{"formula": "L10 MnGa", "sg": "P4/mmm", "case": "dilute Cu solute", "xc": "r2SCAN meta-GGA", "remark": "it replaces Mn", "solution energy referenced to the solute chemical potential at saturation [eV]": 0.25, "misfit volume ΔV [Å³ per solute atom]": -1.6}
{"formula": "AlTiN2", "sg": "P4/mmm", "case": "dilute Co impurity", "xc": "r2SCAN meta-GGA", "remark": "it replaces Al", "solution energy referenced to the solute chemical potential at saturation [eV]": -1.40, "misfit volume ΔV [Å³ per solute atom]": 1.2, "impurity moment μ_imp [Bohr magnetons]": 2.0}
{"formula": "Ti5Al2C3", "sg": "R-3m", "case": "dilute Ir impurity", "xc": "r2SCAN meta-GGA", "remark": "it replaces Al", "solution energy referenced to the solute chemical potential at saturation [eV]": 1.68, "misfit volume ΔV [Å³ per solute atom]": -4.0}
{"formula": "tetragonal WSi2", "sg": "I4/mmm", "case": "dilute In impurity", "xc": "r2SCAN meta-GGA", "remark": "it replaces Si", "solution energy referenced to the solute chemical potential at saturation [eV]": 1.94, "misfit volume ΔV [Å³ per solute atom]": 9.0}
{"formula": "Ti2Ge3Si", "sg": "C2221", "case": "dilute As impurity", "xc": "r2SCAN meta-GGA", "remark": "it replaces Si", "solution energy referenced to the solute chemical potential at saturation [eV]": 0.32, "misfit volume ΔV [Å³ per solute atom]": 2.6}
{"formula": "β-Mn3Al9Si", "case": "dilute Ga impurity", "xc": "r2SCAN meta-GGA", "remark": "it replaces Al", "solution energy referenced to the solute chemical potential at saturation [eV]": 0.05, "misfit volume ΔV [Å³ per solute atom]": -0.2}
{"formula": "D88 Zr5Si3", "case": "dilute As impurity", "xc": "r2SCAN meta-GGA", "remark": "it replaces Si", "solution energy referenced to the solute chemical potential at saturation [eV]": -0.07, "misfit volume ΔV [Å³ per solute atom]": 0.3}
{"formula": "Ca3Ag8", "sg": "Im-3m", "case": "dilute Y impurity", "xc": "r2SCAN meta-GGA", "remark": "it replaces Ca", "solution energy referenced to the solute chemical potential at saturation [eV]": 0.38, "misfit volume ΔV [Å³ per solute atom]": -3.0}